DFT results

## cubic perovskite strontium metasilicate
DFT (r2SCAN) results
mean electron effective mass: 0.35 m_e

## SnAsPS (Pmn21)
r²SCAN+rVV10 results
mean electron effective mass: 0.27 m_e

## LiSrAs (Pnma)
r²SCAN+rVV10 results
mean electron effective mass: 0.48 m_e

## trigonal LuCu₄Se₂I₃ (P3m1, #156)
DFT (r2SCAN) results
mean electron effective mass: 0.27 m_e